compound	symmetry	theory	formation energy referenced to the Fmm2 phases of Cu2CdGeS2Se2 and Ag2CdGeS2Se2 [meV/atom]
CuAgCdGeS2Se2	C2, No. 5	GGA-PBEsol	-0.137